First-principles data

wurtzite CoO(0001) with 5.7 bridging OH per nm² (a model of cobalt's native oxide) versus amorphous SiO2 with 4.1 OH per nm², initial uptake of (cyclopentadienyl)tris(dimethylamido)hafnium with no inhibitor, precursor at 10 Pa; transition-state theory on optB88-vdW//r²SCAN+rVV10 (no better than guessing on published processes) (remark: r2SCAN+rVV10 missed its lab check on sticking probabilities; first steps on ideal surfaces, not a film's selectivity; one patch of a glass that a learned potential made; the slab has a lower form; this approach missed its lab check on selectivity; this method nearly closes the oxide's gap; uptake on oxidised Co may be too high); base-10 logarithm of the oxidized-Co-to-SiO2 uptake rate ratio at 150 °C 0.0; base-10 logarithm of the oxidized-Co-to-SiO2 uptake rate ratio at 250 °C 0.0; base-10 logarithm of the oxidized-Co-to-SiO2 uptake rate ratio at 350 °C 0.0